Calculated properties

beta-Ga2O3 in C2/m, Al on Ga's site next to Mg on Ga's site, in its lowest form at each charge by DD-r²SCAN (remark: the supercell may bias an open shell's anisotropy; not checked against measurements) => lowest principal value of the elastic dipole (positive if it expands the crystal) (charge +1, Fermi level at the valence band top) 0.7 eV, middle principal value of the elastic dipole (positive if it expands the crystal) (charge +1, Fermi level at the valence band top) 2.8 eV, highest principal value of the elastic dipole (positive if it expands the crystal) (charge +1, Fermi level at the valence band top) 5.1 eV
the reaction Hf(HI)NI2* → HfNI2* + HI* on Hf/N-terminated HfN(100) by rev-vdW-DF2 (remark: this method missed its lab check; freeing the products takes more than this barrier; a reactant or product has no intact minimum) => activation barrier from the adsorbed reactant 0.19 eV
layered hexagonal GaN alloyed with Zn and Sn (12.5% and 12.5% of the cation sublattice, respectively), flat layers imposed, cell and ions relaxed to zero stress, single Ga36Zn6Sn6N48 SQS cell by DFT-LDA (remark: not checked against measurements) => energy relative to the wurtzite phase 398.9 meV per formula unit
a shorted capacitor of wurtzite AlN (0001) between Ru(0001) electrodes, 8 cation planes thick, hcp Ru strained to fit the film, abrupt single-domain model, with 1/3 N removed for each outermost cation at its top interface, at the top electrode by r²SCAN+rVV10 (remark: this method missed its lab check; includes any change in the interface's bonding) => change in the electron barrier on polarization switching (pointing away from the electrode minus toward it) 1.95 eV, effective screening length 0.066 Å
zinc-blende GaAs, complex of an oxygen-for-arsenic substitution and gallium on the arsenic site, charge 0, spin 1/2, about C1 symmetry, nucleus: As with 4 Ga at 2.46 to 2.52 Å, 3.77 Å from the atom with the most spin by HSE (remark: the isotropic part lacks core polarization; in a test radical the isotropic part was over 25% off the all-electron value) => principal ⁷⁵As hyperfine value (smallest in size) 42.7 MHz, principal ⁷⁵As hyperfine value (middle in size) 45.9 MHz, principal ⁷⁵As hyperfine value (largest in size) 126 MHz
first-order saddle point for OH⁻-induced cleavage of the In-N bond of InF2(H2O)-NHIn(OH)2(H2O) (InN cluster), in water, 3 further explicit waters, etchant at 1 mol/L, hydrolysis; at this point: In-N breaks by ωB97M-V/SMD//B3LYP-D4 => In-N Wiberg bond order (bond to the leaving group) 0.08, intrinsic atomic orbital charge on the central In 1.58 e, intrinsic atomic orbital charge on the leaving N -1.03 e
zinc-blende GaP in F-43m, No. 216, osmium-for-gallium substitution, M_tot = 0 μ_B at q = +1, M_tot = 1 μ_B at q = 0 by DD-r²SCAN (remark: such values missed their lab check) => vertical emission energy if radiative (electron capture at charge +1) 1.17 eV, vertical photoionization energy (electron release from charge 0) 1.54 eV, vertical emission energy if radiative (hole capture at charge 0) 0.81 eV, vertical photoionization energy (hole release from charge +1) 1.19 eV
wurtzite AlN in P6_3mc, No. 186, molybdenum-for-aluminum substitution, net charge 0, electron spin 1/2, roughly Cs local symmetry by PBEsol on HSE06 geometries (remark: the ground state is unsure) => net spin on all the Al atoms 0.08 electrons, net spin on all the Mo atoms 0.73 electrons, net spin on all the N atoms 0.19 electrons
amorphous HfO2 on an amorphous Al2O3 substrate, O atom (bonded to 3 Hf at 2.04 to 2.16 Å; 5.1 Å from the defect's centre; 5.8 Å into the amorphous HfO2 from the other interface) at an O vacancy (charge -2; spin moment 2 μB; 5.1 Å into the amorphous HfO2 from the interface) in a stack by r²SCAN ΔSCF on HSE06 geometries (remark: atoms' shifts narrowly missed their lab check; one small model of the interface; the mean of any spin-split line; includes a wider rearrangement of the stack) => core-level O 1s binding-energy shift (relative to the same atom without the defect) -0.34 eV
ZnO (wurtzite), Ca content 25% of cation sites, ε = -3% (biaxial), (0001) film, Zn36Ca12O48 SQS supercell, collective wurtzite-to-wurtzite inversion via the layered-hexagonal geometry by GGA-PBEsol (remark: not checked against measurements) => switching barrier 260.8 meV per formula unit, energy of the reversed state relative to the start, with the dopants left in place 4.9 meV per formula unit, spontaneous polarization (half the charge switched along c) 86.5 μC/cm²
interstitial hydrogen in amorphous tin zinc oxide (Sn:Zn = 1:2), average over sites by DD-PBE0 (remark: a learned potential made the glass; not checked against measurements; leaves out levels buried in the valence band, so may be too shallow; some of its traps are shallow in r2SCAN, and may ionise in a larger cell) => filled Kohn-Sham defect level relative to the conduction band minimum (charge -1, as a hydroxyl beside two trapped electrons) -1.76 eV
short-circuited Ir/o-Hf0.5Zr0.5O2/Ir heterostructure (polar Pca2_1 phase, all layers (111)-oriented), 6 cation planes thick, ordered alloy, fcc Ir strained to fit the film, abrupt single-domain model, polarization counted from cubic fluorite, with 1 O added for each outermost cation at its top interface, polarized toward the top interface by r²SCAN+rVV10 (remark: not checked against measurements; includes any change in the interface's reconstruction) => energy change from the stoichiometric interface (relative to O2 at 0 K, uncorrected) -1.87 eV per O added